Calculated properties

Compound  Case  Method  Remark  Result
dissociation of adsorbed CoO into adsorbed Co and O on Co(0001)  -  RPBE//rev-vdW-DF2  the saddle has no imaginary mode on a rigid slab  energy barrier for the surface reaction from the adsorbed initial state 0.07 eV
reaction AlH2(Me-amd)* → AlH(Me-amd)* + H* on Rh(111)  Me-amd: N,N'-dimethylacetamidinate  rev-vdW-DF2  this method missed its lab check; a bond is so stretched that an adsorbate may be little more than its pieces; the path may not begin at the reactant's pose; no saddle was found on the path  proposed-path barrier height above the adsorbed initial state 0.00 eV
Ir(Me-amd)(CO)2/Si2H6 thermal ALD of IrSi on Si-terminated IrSi(011) (b < a < c setting)  doses: 10 Pa for 2 s then 100 Pa for 10 s, with 5 s purges, Me-amd: N,N'-dimethylacetamidinate  a mean-field microkinetic model on r2SCAN+rVV10//rev-vdW-DF2 (worse than guessing on published processes)  this model missed its lab check; growth from the precursor alone may be false; the precursor already loosens a ligand as it lands; the model has no sink for the precursor's carbon, so any that stays limits growth; no growth of IrSi, with solid C favoured; that may be false, as this functional puts deposition too far uphill; not yet steady  net Ir growth per cycle at 100 °C 0.00 atoms/nm²; net Si growth per cycle at 100 °C 0.00 atoms/nm²
non-crystalline Al2O3 with 7.2 surface OH groups per square nanometer  bis(tert-butylimido)bis(dimethylamido)molybdenum adsorbed on a full inhibitor layer of butylphosphonic acid (bound by BuPO3H2 + OH* → PC4H10O3* + H2O; 5.4 per nm²), supercell area of 1.11 nm²  HSE06-D3(BJ)//r2SCAN+rVV10  not checked against measurements; crowded by its periodic images; one patch of a glass that a learned potential made; the reference layer relaxed to a lower form; the slab has a lower form  molecular adsorption energy, E(surface + molecule) − E(surface) − E(molecule) -0.80 eV